Simulation summary

When an O atom (bonded to 2 In and 1 Ga; 3.94 Å from the defect) at interstitial H (charge +1; as a hydroxyl; nearest metals In at 2.6 Å, In at 2.6 Å, Ga at 2.8 Å, Zn at 3.4 Å and In at 3.5 Å) in InGaZnO4 in a low-density amorphous state at 4.75 g/cm³ is calculated with HSE06 on r2SCAN geometries (remark: such values missed their lab check; a learned potential made the glass), the ¹⁷O quadrupole coupling C_Q (eQV_zz/h) is 5.25 MHz.
When oxygen vacancy (V_O) in amorphous indium gallium oxide with In:Ga = 1:1 (S2 (180-atom structural model)) is calculated with r²SCAN (remark: a learned potential made the glass; not checked against measurements; the RPA puts such levels lower in energy; corrected for the glass's own relaxation), the EC − ε(+2/0) with each charge state at its lowest-energy site is -0.41 eV.
We ran r2SCAN+rVV10 on SiMe3(NHSiMe3) adsorbed on bare NiSi(010), in the setting Pnma, whose b is the shortest axis (molecular adsorbate, areal density 0.44 nm⁻²) (remark: the thin slab distorts; the surface is metastable, as it has a lower form; at best metastable, as a reacted form is lower in r2SCAN+rVV10) and found that its net Bader charge of the adsorbate is -0.05 e and its adsorbate-induced work-function shift, Δφ is -0.99 eV.
When the cyclo[CH2CH2CHCHCH] surface species on cobalt (0001) is calculated with rev-vdW-DF2, the net Bader charge of the adsorbate is -0.37 e, the ΔΦ upon adsorption (1 adsorbate per 0.85 nm²) is -1.01 eV and the highest harmonic wavenumber of the adsorbate is 3032 cm-1.
When the band of the antisymmetric deformation of CH3 bonded to O (6 modes per cell) at the reacting site after the step O-H* + Hf(OMe)4 → O-Hf(OMe)3* + MeOH on α-cristobalite SiO2(101) slab bearing 4.9 single silanols (≡Si-OH) per square nanometer of surface (simulation cell of 1.6 nm²) is calculated with r2SCAN+rVV10 (remark: such values missed their lab check in r2SCAN+rVV10; the product may have lower forms), the harmonic vibrational frequency (intensity-weighted average) is 1487 cm-1 and the harmonic frequency with H replaced by D is 1072 cm-1.
We ran PBEsol on rescaled r2SCAN geometries on the Ru-F pair (Ru on Al's site and F off-centre on a vacant Al site) in Al in Fm-3m (108-site supercell, 3.42 Å apart, on lattice sites 2.82 Å apart, sharing 1 host neighbour, F beside 3 Al) (remark: the same calculation in r2SCAN missed its lab check on indium's pairs in Cu and Ag; takes r2SCAN's k-mesh correction, which is too large for this functional; may include binding to the vacancy beside F; may not be converged with the k-mesh) and found that its pair binding energy (positive when binding is favorable) is 0.060 eV.
We ran r2SCAN-D4/SMD//B3LYP-D4 on Si–Si bond breaking by F⁻ attack on SiH2(OH)-Si(SiH3)3 in water (cluster model for Si) (3 added explicit waters, c(etchant) = 1 mol/L, along the associative path) (remark: this method missed its lab check; the change with temperature is unreliable; B3LYP-D4 and ωB97M-V disagree, so the saddle may be misplaced) and found that its log10 of the reaction rate per bond in 1/s from the Eyring equation at 80 °C with 1 M etchant is 4.8.
When the reaction MoH(Cp)* → Mo(Cp)* + H* on Si-terminated hexagonal MoSi2(10-11) is calculated with RPBE//rev-vdW-DF2, the reaction barrier measured from the adsorbed reactant is 0.69 eV.
When the gas-phase dissociative ionization e⁻ + CClBr2I → CClBr2 + I⁺ + 2 e⁻ is calculated with r2SCAN-D4//ωB97X-D3(BJ), the reaction threshold energy from thermochemistry at 0 K is 11.81 eV.
When the reaction Hf(NMe2)4 → Hf(NMe2)3* + NMe2* (Hf(NMe2)4 = tetrakis(dimethylamido)hafnium) at a full inhibitor layer of 3-hexyne (bound by hexyne → C6H9* + ½ H2; 3.2 per nm²) on bare Ru(0001) (1.57 nm² cell, gas at 10 Pa) is calculated with transition-state theory on optB88-vdW//r2SCAN+rVV10 (remark: not checked against measurements; from a constrained structure, not a true saddle; with estimated vibrations), the lg(k/s⁻¹) for the reaction starting from the adsorbed state, 250 °C is -25.5.
When oxygen vacancy (V_O) close to the interface between amorphous SiO2 and amorphous InGaZnO4 (model 2) (0.5 angstroms inside the InGaZnO4 (amorphous) from interface 2) is calculated with r²SCAN (remark: one site in one model; one charge is only metastable; the glass itself may hold the carrier; the defect moves or rebonds away from this site; a lower structure may be missing; the same calculation in HSE06 missed its lab check), the defect level (+2/0) above EV of a-InGaZnO4 is 2.31 eV.
When a Zn atom (neighbours O at 1.91, 1.94, 1.97 and 2.02 Å; nearest metal Zn at 2.97 Å; 3.43 Å from the defect) at an O vacancy (charge +1; the missing O was bonded to 2 Ga and 1 Zn; nearest metals Ga at 1.6 Å, Zn at 1.8 Å, Ga at 2.1 Å, Zn at 3.4 Å and Zn at 3.4 Å) in amorphous Ga-Zn-O with Ga:Zn = 1:5 is calculated with LAK on r2SCAN geometries (remark: not checked against measurements; a learned potential made the glass; the isotropic part lacks core polarization; this form is never the stable one in HSE06), the isotropic part of the ⁶⁷Zn hyperfine interaction is -9.7 MHz, the principal ⁶⁷Zn hyperfine coupling constant of smallest magnitude is -9.5 MHz, the principal ⁶⁷Zn hyperfine coupling constant of intermediate magnitude is -9.6 MHz and the ⁶⁷Zn HFC tensor principal value of greatest magnitude is -10.0 MHz.
When Mo3Re2C in P4_132 (crystal structure from r2SCAN) is calculated with r²SCAN, the Sharvin conductance per unit area through the (001) plane is 0.405 ×10¹⁵ S/m², the Sharvin conductance per unit area through the (110) plane is 0.380 ×10¹⁵ S/m² and the Sharvin conductance per unit area through the (111) plane is 0.384 ×10¹⁵ S/m².
When TaCl5 on beta-Si3N4 (0001) having 6.0 OH/nm² plus 6.0 NH/nm² (molecular adsorbate, areal density 0.67 nm⁻²) is calculated with rev-vdW-DF2//r2SCAN+rVV10 (remark: not checked against measurements; the surface is metastable, as it has a lower form; a bond of the surface opens), the adsorption energy, defined as E(adsorbate/surface) − E(surface) − E(free adsorbate) is -1.21 eV.
When an O atom (bonded to H and C, and to Zr of the surface; donating an H bond to O) of intact adsorbed hexafluoroacetylacetone (enol) on pristine (-111) facet of m-ZrO2 (areal coverage of 0.75 per square nanometer) is calculated with PBEsol ΔSCF on r2SCAN+rVV10 geometries (remark: not checked against measurements; at best metastable, as a reacted form is lower), the core-level O 1s binding-energy shift (relative to O bonded to H and C in gaseous Hhfac) is -2.04 eV.
We ran r2SCAN+rVV10//rev-vdW-DF2 on SiH2Cl2* → SiH2Cl* + Cl* on Si-terminated C54-TiSi2(111) with 8.8 Br/nm² preadsorbed (A = 1.36 nm²) (remark: the same calculation in rev-vdW-DF2 missed its lab check on clean surfaces' barriers; the surface itself rearranges; the layer rearranges into a lower form than its reference; the layer has a lower arrangement that the search missed; counts from the reactant's rearranged layer; the top may be too high, as its layer is in a higher form than the reactant's; the search may have missed a lower arrangement of the layer; may include a further rebuilding of the surface; the layer is metastable; only an estimate, as no saddle converged) and found that its reaction barrier measured from the adsorbed reactant is 3.28 eV.
We ran HSE06-D3(BJ)//r2SCAN+rVV10 on the reaction O-H* + O-Hf(NEtMe)3* → (O)2Hf(NEtMe)2* + HNEtMe (later ligand exchange; following O-H* + Hf(NEtMe)4 → O-Hf(NEtMe)3* + HNEtMe; the grafted Hf is bonded to two O and one OH of the surface) on OH-covered a-HfO2 with 6.7 OH nm⁻² (surface supercell of 1.19 nm²) (remark: not checked against measurements; one patch of a glass that a learned potential made) and found that its ΔE_rxn (separated products, best site found) is 0.57 eV and its ΔE(ads. products), pre-desorption reaction energy is -0.19 eV.
When a single W adatom on Mo(100) is calculated with GGA-PBEsol, the d_min(adatom–Mo) at the saddle point of the lowest-energy hopping path is 2.30 Å, the perpendicular height at the transition state for the most favourable hop, referenced to the clean surface's highest atom is 1.81 Å, the Bader partial charge at the lowest-barrier hop's transition state is -0.15 e and the abs(ms) of the adatom from Hirshfeld partitioning, saddle point of the lowest-barrier hop is 0.00 Bohr magnetons.
We ran HISS on N-vacancy defect near the interface between Si2N2O and Si(001) (at a depth of 2.6 Å in amorphous Si2N2O from interface 2, 3-fold coordinated by Si) (remark: one site in one model; shallow levels aren't counted; the defect moves or rebonds away from this site; a lower state of another sort isn't counted) and found that its equilibrium charge state at EF = E_VBM of Si is 1 e and its q(EF = EC), Si is 0.00 e.
When the gas-phase reaction [Mo(OMe)4]2 → 2 Mo(OMe)4 is calculated with ωB97M(2)//PBE0-D3(BJ) (remark: not checked against measurements; a ground state's spin is unsure), the dissociation enthalpy (T = 298 K) is 172.8 kJ mol⁻¹.
When a Ga atom (bonded to 4 O; 3.17 Å from the defect) at interstitial H (charge -1; as H on metal; nearest metals Ga at 1.8 Å, In at 2.0 Å, Zn at 2.5 Å, In at 3.1 Å and Ga at 3.2 Å) in amorphous indium gallium zinc oxide with an atomic ratio of In:Ga:Zn = 2:1:1 is calculated with HSE06 on r2SCAN geometries (remark: such values missed their lab check; a learned potential made the glass; usually not the lowest form at this charge), the NQCC C_Q for Ga-71 is 20.7 MHz.
We ran LC-ωPBE-D3(BJ)/SMD//B3LYP-D4 with no outer waters on the aqueous conversion of [NbO(C2H6O7P2)(OH)(H2O)2] (distorted octahedral, singlet, ligand bound by 2 phosphoryl O, protonated at alcohol O and phosphoryl O ×2) to [Nb(C2H6O7P2)(OH)3(H2O)] (octahedral, singlet, ligand bound by 2 phosphoryl O, protonated at alcohol O and phosphoryl O ×2) (balanced by liquid water; ligand, in any protonation state: 1-hydroxyethane-1,1-diphosphonate) (remark: not checked against measurements) and found that its standard free energy change ΔG° at 25 °C is 12.3 kJ mol⁻¹.
When the reaction SiH2F* → SiHF* + H* on Si/Ti-terminated Ti5Si3(0001) is calculated with harmonic transition-state theory on optB88-vdW//rev-vdW-DF2 (remark: the same calculation in rev-vdW-DF2 missed its lab check on barriers; the program warned about an electronic state), the log10 of the forward rate constant in s⁻¹ at 200 °C is 8.1, the log10 of the forward rate constant in s⁻¹ at 300 °C is 8.9, the log10 of the forward rate constant in s⁻¹ at 400 °C is 9.5 and the log10 of the reverse rate coefficient in s⁻¹ per surface site at 300 °C, for unit coverages of the reacting species is 3.0.
When heavily doped GaAs (F-43m) with 3.7% substitution of As by S ([S] = 8.1×10²⁰ cm⁻³) (without spin-orbit coupling, periodic arrangement of neutral dopant atoms, undoped bulk r2SCAN cell dimensions) is calculated with LAK on r2SCAN geometries (remark: the same calculation in HSE06 missed its lab check; the sampled k-points may miss some valleys), the electron Drude effective mass is 0.248 mₑ and the bare plasma energy is 2.13 eV.
When dissociative electron capture by gaseous TiHCl to give TiCl + H⁻ is calculated with r2SCAN-D4//ωB97X-D3(BJ) (remark: not checked against measurements), the reaction threshold energy from thermochemistry at 0 K is 2.00 eV.
We ran PBE0-D3(BJ)//ωB97X-D3(BJ) on the reaction WF5(SH)(g) + e⁻ → WF5(g) + SH⁺(g) + 2e⁻ (remark: not checked against measurements) and found that its reaction threshold energy from thermochemistry at 0 K is 12.72 eV.
We ran TASK on r2SCAN geometries on cubic In2O3 (Ia-3) doped with 1.9×10²¹ cm⁻³ Sb (6.25% of the In sites) (neutral dopants periodically arranged on sites with 6-fold oxygen coordination, undoped lattice constants from r2SCAN, SOC omitted) (remark: not checked against measurements) and found that its calculated mean energy of the Sb s level in the gap (above the valence band edge) is 2.45 eV, its calculated bottom of the Sb s level in the gap (above the valence band edge) is 2.06 eV, its calculated top of the Sb s level in the gap (above the valence band edge) is 2.60 eV, its filling of the Sb s level in the gap is 100 % and its share on Sb of the Sb s level in the gap is 32 %.
We ran HSE on substitutional Cr on the Ti site in tetragonal lead titanium oxide in P4mm and found that its nearest-neighbour distance dNN of Cr (neighbour: O), charge +1 is 1.57 Å, its chromium displacement from the lattice site in the +1 charge state is 0.03 Å, its nearest-neighbour distance dNN of Cr (neighbour: O), charge 0 is 1.67 Å, its chromium displacement from the lattice site in the 0 charge state is 0.06 Å, its nearest-neighbour distance dNN of Cr (neighbour: O), charge -1 is 1.87 Å and its chromium displacement from the lattice site in the -1 charge state is 0.16 Å.
When the aqueous cleavage of the Si-N bond of Si(OH)-NH at a corner of the cage Si4(NH)6, whose other corners bear H (a cluster model of silicon nitride) by acid hydrolysis with H3O⁺ (3 added explicit waters, c(etchant) = 1 mol/L, along the associative path) is calculated with ωB97M-V/SMD//B3LYP-D4 (remark: this method missed its lab check; ωB97M-V's Si-N barriers are far below those from measured etch rates), the gas-phase electronic term ΔE‡_gas of the Gibbs energy of activation at 25 °C is 50.0 kJ mol⁻¹, the continuum solvation term of the activation Gibbs energy ΔG‡ at 25 °C is -33.1 kJ mol⁻¹, the ZPE part of the Gibbs barrier (25 °C) is 1.1 kJ mol⁻¹, the finite-temperature enthalpy correction to the Gibbs free energy barrier (without ZPVE) at 25 °C is -1.0 kJ mol⁻¹ and the entropy correction (-TΔS) to the Gibbs activation energy at 25 °C is 2.1 kJ mol⁻¹.
We ran ωB97M-V//ωB97X-D3(BJ) on the gas-phase dissociative electron attachment e⁻ + Li(OAc) → Li + OAc⁻ (remark: not checked against measurements) and found that its reaction threshold energy from thermochemistry at 0 K is 2.04 eV.
We ran ωB97X-D3(BJ) on gaseous BBrI2⁺ (doublet, rearranged, cation of: bromodiiodoborane) and found that its mode 1 harmonic frequency (6 modes sorted low to high) is 113 cm-1, its mode 2 harmonic frequency (6 modes sorted low to high) is 120 cm-1, its mode 3 harmonic frequency (6 modes sorted low to high) is 244 cm-1, its mode 4 harmonic frequency (6 modes sorted low to high) is 296 cm-1, its mode 5 harmonic frequency (6 modes sorted low to high) is 592 cm-1 and its mode 6 harmonic frequency (6 modes sorted low to high) is 973 cm-1.
When substitutional Ru on the Al site in α-aluminium oxide is calculated with DD-RSH-CAM (remark: a charge may not be stable; the carriers may be the host's own), the highest thermodynamically stable charge state is 3 e.